Simulation summary

LaCo2AsN (Cmcm, orthorhombic) by r²SCAN → magnitude of the Co quadrupole coupling constant 24.2 MHz, highest Co NQR frequency 4.68 MHz, principal EFG component V_zz at the As site 3.44 ×10²¹ V/m², asymmetry parameter of the electric field gradient at As 0.82, magnitude of the As quadrupole coupling constant 25.9 MHz, highest As NQR frequency 14.3 MHz
Ca2VO3 (Immm, orthorhombic) by r2SCAN+U → magnitude of the V quadrupole coupling constant 3.61 MHz, highest V NQR frequency 0.769 MHz
KUTaS6 (P312, trigonal) by r2SCAN+rVV10 → magnitude of the S quadrupole coupling constant 4.37 MHz, highest S NQR frequency 2.33 MHz
Na2MgHfTe4 (P2/m) by r2SCAN+rVV10 → magnitude of the Hf quadrupole coupling constant 736 MHz, highest Hf NQR frequency 154 MHz